DFT results

Q: What does r²SCAN give for Fe2Co (space group I4/mmm) (at 4 GPa) (remark: without LO-TO splitting)?
A: The highest-frequency Γ mode without LO–TO splitting is 338 1/cm.

Q: What does r²SCAN+D3(BJ) give for InGa7Se6S2 (space group P3m1) (remark: without LO-TO splitting)?
A: The highest-frequency Γ mode without LO–TO splitting is 329 1/cm.

Task: estimate the LDA result for Ga2B2As3Sb (space group R3m) (remark: without LO-TO splitting).
Answer: highest-frequency Γ mode without LO–TO splitting 662 1/cm

Q: What does PET-MAD-S 1.6 (machine-learned potential) give for Ga2SeTe2 (space group Imm2) (remark: without LO-TO splitting)?
A: The highest-frequency Γ mode without LO–TO splitting is 261 1/cm.

Task: estimate the PET-MAD-S 1.6 (machine-learned potential) result for LaYCu2Ge2 (space group P-3m1) (remark: without LO-TO splitting).
Answer: highest-frequency Γ mode without LO–TO splitting 218 1/cm

Q: What does PET-OMat-S (machine-learned potential) give for LiScAuGa (space group F-43m) (remark: without LO-TO splitting)?
A: The highest-frequency Γ mode without LO–TO splitting is 347 1/cm.

Q: What does GGA-PBEsol give for InAlMo2O8 (space group P-3m1) (remark: without LO-TO splitting)?
A: The highest-frequency Γ mode without LO–TO splitting is 992 1/cm.

Task: estimate the r²SCAN result for BaTa2O6 (space group Pbam) (remark: doubtful: two programs disagree under PBEsol; without LO-TO splitting).
Answer: highest-frequency Γ mode without LO–TO splitting 839 1/cm

Q: What does GGA-PBEsol give for AgAlS2 (space group Pna2_1) (remark: without LO-TO splitting)?
A: The highest-frequency Γ mode without LO–TO splitting is 452 1/cm.

Task: estimate the r²SCAN result for KRb3Pt2H4 (space group P-4m2) (remark: without LO-TO splitting).
Answer: highest-frequency Γ mode without LO–TO splitting 2013 1/cm

Task: estimate the r²SCAN result for CsKTl2Pb2 (space group P4mm) (remark: without LO-TO splitting).
Answer: highest-frequency Γ mode without LO–TO splitting 97 1/cm

Task: estimate the PET-OMat-S (machine-learned potential) result for BeZnGe2As4 (space group I-42m) (remark: without LO-TO splitting).
Answer: highest-frequency Γ mode without LO–TO splitting 518 1/cm

Task: estimate the GGA-PBEsol result for TiV2Sn (space group Ama2) (remark: without LO-TO splitting).
Answer: highest-frequency Γ mode without LO–TO splitting 283 1/cm

Q: What does GGA-PBEsol give for Ga6PAs5 (space group P-4m2) (remark: without LO-TO splitting)?
A: The highest-frequency Γ mode without LO–TO splitting is 350 1/cm.

Q: What does vdW-DF-cx give for Nb4Ir (space group I4/m) (remark: without LO-TO splitting)?
A: The highest-frequency Γ mode without LO–TO splitting is 268 1/cm.

Task: estimate the MACE-MPA-0 (machine-learned potential) result for La3YBi4 (space group Cmmm) (remark: without LO-TO splitting).
Answer: highest-frequency Γ mode without LO–TO splitting 144 1/cm